{"compound": "monoclinic hafnia", "space_group": "P2_1/c, No. 14", "system": "complex formed by a Ti dopant on a Hf site and an Y dopant on a Hf site, charge 0, spin 1/2, about C1 symmetry, nucleus: Hf with 7 O at 2.00 to 2.30 Å, 2.17 Å from the atom with the most spin", "method": "r2SCAN on HSE06 geometries", "remark": "a lower, rearranged state exists; the isotropic part lacks core polarization", "isotropic ¹⁷⁷Hf hyperfine coupling a [MHz]": -17.5, "axial ¹⁷⁷Hf hyperfine coupling b (A∥ = a + 2b) [MHz]": 0.83}